crystal  case  functional  remark  activation barrier from the adsorbed reactant [eV]  energy of the transition state relative to the gas-phase reactant [eV]
reaction Ru(cymene)(chd)* → Ru(cyclo[C(CH(CH3)2)CHCHC(CH2)CHCH])(chd)* + H* on Ru(0001)  chd: 1,3-cyclohexadiene, cymene: p-cymene  optB88-vdW//rev-vdW-DF2  the same calculation in rev-vdW-DF2 missed its lab check  0.42  -1.34